Simulation summary

We ran scalar-relativistic MP2 on an isolated pair of neutral Be and Fe atoms (lowest electronic state found, spin-unrestricted) (remark: less sure, as one determinant describes the pair poorly; unlike r2SCAN's) and found that its net number of unpaired spins (1.4 Å apart) is 0.00 and its net number of unpaired spins (1.5 Å apart) is 0.00. When the reaction In* + 3 F* + 3 HI(g) → In vacancy + InI3(g) + 3 HF(g) at a top In atom (originally bonded to 6 F) on InF3(01-12) (1.17 nm² cell) is calculated with HSE06-D3(BJ)//r2SCAN+rVV10 (remark: r2SCAN+rVV10 missed its lab check on which materials etch), the overall reaction energy per atom removed is 1.59 eV. We ran DFT-PBEsol on anti-site disordering in TaSi2 (P6222) (LRO parameter 0.50, ordered = 1, random = 0) (remark: the lattice partly rebuilt itself on relaxing; a cell changed shape, which a film might not allow) and found that its density of states at the Fermi level is 0.41 states/(eV atom) and its energy above the perfect crystal is 0.384 eV/atom. When a Sn atom (bonded to 4 N, and to 2 O of the surface) of intact adsorbed Sn(NMe2)4 on clean surface of InGaZnO4 in the amorphous phase (surface coverage 0.86 nm⁻²) is calculated with r2SCAN on r2SCAN+rVV10 geometries (remark: one small patch, and a learned potential made the glass), the Bader charge of Sn (ground state) is 2.22 e, the Bader charge of Sn (with the core hole, counting its charge) is 2.38 e and the adsorbate's gain of Bader electrons with the core hole (which overstates the charge transfer) is 0.31.